DFT results

Compound; Functional; Remark; Energy change on exchange with a surface atom [eV]
a single Nb adatom on Ni(100); RPBE; -; -0.774
single Cu adatom on Al(111) with Ag in a quarter of its top layer; r²SCAN+rVV10; the added element's arrangement is assumed; -0.333